Compound & Case & Functional & Remark & Result \\
\hline
hydroxylated monoclinic HfO2(-111), with 2.3 terminal OH and 2.3 bridging OH per nm², then modified (OH replaced by Cl: 3.1 per nm²) & recoil ejection of HfCl2 from the surface, kick along the outward normal to the group HfCl2 as a whole with ligands that it shared with its neighbours, which has 5 Hf-O and 3 Cl-Hf bonds to the surface and whose Hf lies 1.83 Å below the highest atom, 1.31 nm² cell at 0 K, one trajectory after a recoil of 18.42 eV, the departing fragment being the kicked atoms with any ligands that hung on them, less any that have broken away & r2SCAN molecular dynamics & - & normal-component kinetic energy of the leaving fragment at 152.8 fs 1.82 eV; normal-component kinetic energy of the leaving fragment at 203.8 fs 0.90 eV; normal-component kinetic energy of the leaving fragment at 268.3 fs 0.79 eV \\
initially bare α-Al2O3(0001), then modified (O replaced by 2 F: 5.1 per nm²) & recoil ejection of AlF from the surface, kick along the outward normal to the group AlF as a whole with ligands that it shared with its neighbours, which has 2 Al-O, 2 Al-F and 1 F-Al bonds to the surface and whose Al lies 1.70 Å below the highest atom, 1.37 nm² cell at 0 K, one trajectory after a recoil of 16.07 eV, the departing fragment being the kicked atoms with any ligands that hung on them, less any that have broken away & r2SCAN molecular dynamics & - & normal-component kinetic energy of the leaving fragment at 6.69 fs 13.28 eV; normal-component kinetic energy of the leaving fragment at 14.1 fs 8.44 eV; normal-component kinetic energy of the leaving fragment at 24.62 fs 4.96 eV; normal-component kinetic energy of the leaving fragment at 35.84 fs 3.63 eV; normal-component kinetic energy of the leaving fragment at 49.77 fs 3.20 eV; normal-component kinetic energy of the leaving fragment at 63.32 fs 2.98 eV \\
GaN(0001) with 75% of a monolayer of Cl, counted per top Ga atom & recoil ejection of Ga from the surface, kick along the outward normal to the Ga atom, which has 3 Ga-N and 2 Ga-Cl bonds to the surface and lies 2.12 Å below the highest atom, 1.05 nm² cell at 0 K, one trajectory after a recoil of 7.093 eV, the departing fragment being the kicked atoms with any ligands that hung on them, less any that have broken away & r2SCAN molecular dynamics & may be off, as the trajectory didn't conserve energy well & normal-component kinetic energy of the leaving fragment at 13.47 fs 5.84 eV; normal-component kinetic energy of the leaving fragment at 25.66 fs 3.54 eV; normal-component kinetic energy of the leaving fragment at 48.11 fs 1.09 eV; normal-component kinetic energy of the leaving fragment at 81.8 fs 0.61 eV; normal-component kinetic energy of the leaving fragment at 123.9 fs 0.16 eV; normal-component kinetic energy of the leaving fragment at 180.04 fs 0.70 eV \\
($\bar{1}$11) facet of monoclinic ZrO$_{2}$, bare before replacement of O by 2 F at 6.8 nm⁻² & recoil ejection of ZrF from the surface, single trajectory, E$_{recoil}$ = 14.21 eV, ZrF with its bridging ligands kicked collectively along the outward normal, 4 Zr–O + 3 Zr–F + 1 F–Zr bonds to the surface, Zr depth 2.95 Å below the top atom, cell area 1.33 nm², 0 K, leaving fragment = kicked atoms + ligands still attached − any lost & r2SCAN molecular dynamics & may be off, as the trajectory didn't conserve energy well & normal-component kinetic energy of the leaving fragment at 10.39 fs 12.40 eV; normal-component kinetic energy of the leaving fragment at 22.52 fs 9.33 eV; normal-component kinetic energy of the leaving fragment at 36.25 fs 6.94 eV; normal-component kinetic energy of the leaving fragment at 50.49 fs 5.50 eV; normal-component kinetic energy of the leaving fragment at 67.66 fs 4.54 eV; normal-component kinetic energy of the leaving fragment at 86.18 fs 3.52 eV \\
clean amorphous InGaZnO$_{4}$ after replacing O with 2 F at 3.4 nm⁻² & recoil ejection of ZnF from the surface, kick along the outward normal to the group ZnF as a whole with ligands that it shared with its neighbours, which has 2 Zn-O, 2 Zn-F and 1 F-Ga bonds to the surface and whose Zn lies 1.20 Å below the highest atom, 1.16 nm² cell at 0 K, one trajectory after a recoil of 7.585 eV, the departing fragment being the kicked atoms with any ligands that hung on them, less any that have broken away & r2SCAN molecular dynamics & may be off, as the trajectory didn't conserve energy well; a learned potential made the glass & normal-component kinetic energy of the leaving fragment at 150.21 fs 0.69 eV; normal-component kinetic energy of the leaving fragment at 192.12 fs 0.56 eV \\
(110) surface of tungsten, initially bare, with 21.2 hydrogen atoms added per square nanometer & recoil ejection of W from the surface, kick along the outward normal to the W atom, which has 10 W-W and 4 W-H bonds to the surface and lies 1.21 Å below the highest atom, 0.85 nm² cell at 0 K, one trajectory after a recoil of 10.82 eV, the departing fragment being the kicked atoms with any ligands that hung on them, less any that have broken away & r2SCAN molecular dynamics & - & normal-component kinetic energy of the leaving fragment at 16.19 fs 9.33 eV; normal-component kinetic energy of the leaving fragment at 33.79 fs 7.60 eV; normal-component kinetic energy of the leaving fragment at 51.39 fs 6.06 eV; normal-component kinetic energy of the leaving fragment at 73.39 fs 4.37 eV; normal-component kinetic energy of the leaving fragment at 99.79 fs 2.58 eV; normal-component kinetic energy of the leaving fragment at 137.19 fs 0.90 eV \\